[DFT-PBEsol] LiBaSrCuO₄ [Pmmm]: longitudinal wave speed c_L in a polycrystal = 5.378 km s⁻¹, v_t (polycrystal) = 2.895 km s⁻¹, Debye temperature from elastic constants = 400.5 K
[PET-OMAD-S (machine-learned potential)] SrCd [Pm-3m]: longitudinal wave speed c_L in a polycrystal = 3.102 km s⁻¹, v_t (polycrystal) = 1.801 km s⁻¹, Debye temperature from elastic constants = 189.0 K
[DFT-HSE06] LaAgMg3In2 [P-4m2]: longitudinal wave speed c_L in a polycrystal = 4.242 km s⁻¹, v_t (polycrystal) = 2.535 km s⁻¹, Debye temperature from elastic constants = 284.9 K
[DFT-PBEsol] Sr₂AuNi₂ [Immm]: longitudinal wave speed c_L in a polycrystal = 3.661 km s⁻¹, v_t (polycrystal) = 1.913 km s⁻¹, Debye temperature from elastic constants = 230.9 K
[PET-MAD-S 1.6 (machine-learned potential)] HfNbAl4 [F-43m]: longitudinal wave speed c_L in a polycrystal = 6.445 km s⁻¹, v_t (polycrystal) = 3.977 km s⁻¹, Debye temperature from elastic constants = 515.4 K
[DFT-PBEsol] Hf2TaSn [Ama2]: longitudinal wave speed c_L in a polycrystal = 3.587 km s⁻¹, v_t (polycrystal) = 1.459 km s⁻¹, Debye temperature from elastic constants = 181.3 K
[DFT-PBEsol] Cd₂SnSe₂S₂ [Fmm2]: longitudinal wave speed c_L in a polycrystal = 2.985 km s⁻¹, v_t (polycrystal) = 1.629 km s⁻¹, Debye temperature from elastic constants = 179.9 K
[MACE-MPA-0 (machine-learned potential)] FePdNi₄ [F-43m]: longitudinal wave speed c_L in a polycrystal = 5.846 km s⁻¹, v_t (polycrystal) = 3.016 km s⁻¹, Debye temperature from elastic constants = 434.9 K
[DFT-PBEsol] Ti₃Ta₆MoW₂ [Immm]: longitudinal wave speed c_L in a polycrystal = 4.603 km s⁻¹, v_t (polycrystal) = 2.321 km s⁻¹, Debye temperature from elastic constants = 302.8 K
[PET-MAD-S 1.6 (machine-learned potential)] ZnHfF₆ [Fm-3m]: longitudinal wave speed c_L in a polycrystal = 5.314 km s⁻¹, v_t (polycrystal) = 2.649 km s⁻¹, Debye temperature from elastic constants = 349.9 K
[PET-OMAD-S (machine-learned potential)] SrCaAuBi [F-43m]: longitudinal wave speed c_L in a polycrystal = 2.971 km s⁻¹, v_t (polycrystal) = 1.602 km s⁻¹, Debye temperature from elastic constants = 175.0 K
[PET-OMAD-S+D3(BJ) (machine-learned potential)] barium aluminum tantalate (Ba₂AlTaO₆) [Fm-3m]: longitudinal wave speed c_L in a polycrystal = 6.362 km s⁻¹, v_t (polycrystal) = 3.671 km s⁻¹, Debye temperature from elastic constants = 525.5 K
[DFT-PBEsol] In₂Ga₂AsSbP₂ [Pm]: longitudinal wave speed c_L in a polycrystal = 4.517 km s⁻¹, v_t (polycrystal) = 2.505 km s⁻¹, Debye temperature from elastic constants = 282.8 K
[PET-MAD-S 1.6 (machine-learned potential)] Ti₆MoSn [Pm-3]: longitudinal wave speed c_L in a polycrystal = 5.296 km s⁻¹, v_t (polycrystal) = 2.575 km s⁻¹, Debye temperature from elastic constants = 333.4 K
[DFT-PBEsol] PtFe2Ni [R-3m]: longitudinal wave speed c_L in a polycrystal = 5.353 km s⁻¹, v_t (polycrystal) = 2.817 km s⁻¹, Debye temperature from elastic constants = 405.8 K
[optPBE-vdW] Ni₆SnSb [P-6m2]: longitudinal wave speed c_L in a polycrystal = 5.007 km s⁻¹, v_t (polycrystal) = 2.489 km s⁻¹, Debye temperature from elastic constants = 352.1 K
[PET-OMAD-S (machine-learned potential)] CsCl-type ruthenium monosilicide: longitudinal wave speed c_L in a polycrystal = 6.784 km s⁻¹, v_t (polycrystal) = 3.610 km s⁻¹, Debye temperature from elastic constants = 520.1 K
[DFT-PBEsol] Ag₂AuCu₅ [Cmmm]: longitudinal wave speed c_L in a polycrystal = 4.375 km s⁻¹, v_t (polycrystal) = 2.034 km s⁻¹, Debye temperature from elastic constants = 286.7 K
[AM05] NaAuTe [F-43m]: longitudinal wave speed c_L in a polycrystal = 3.035 km s⁻¹, v_t (polycrystal) = 1.447 km s⁻¹, Debye temperature from elastic constants = 163.7 K
[DFT-PBEsol] Ti₃CoIr₂Al₆ [Cmmm] (remark: doubtful: it relaxed to a cell whose proportions differ from the given one's by over 8%): longitudinal wave speed c_L in a polycrystal = 6.129 km s⁻¹, v_t (polycrystal) = 3.482 km s⁻¹, Debye temperature from elastic constants = 474.4 K
[PET-OMat-S (machine-learned potential)] HfTiMoPd [F-43m]: longitudinal wave speed c_L in a polycrystal = 4.831 km s⁻¹, v_t (polycrystal) = 2.451 km s⁻¹, Debye temperature from elastic constants = 318.9 K
[DFT-PBEsol] Rb₂NaCaF₆ [Fm-3m]: longitudinal wave speed c_L in a polycrystal = 3.955 km s⁻¹, v_t (polycrystal) = 2.025 km s⁻¹, Debye temperature from elastic constants = 260.6 K
[DFT-HSE06] Ga3AlP2Sb2 [Pmm2]: longitudinal wave speed c_L in a polycrystal = 5.213 km s⁻¹, v_t (polycrystal) = 3.046 km s⁻¹, Debye temperature from elastic constants = 346.5 K
[DFT-PBEsol] BiSb₃O₆ [Pc]: longitudinal wave speed c_L in a polycrystal = 3.056 km s⁻¹, v_t (polycrystal) = 1.936 km s⁻¹, Debye temperature from elastic constants = 247.8 K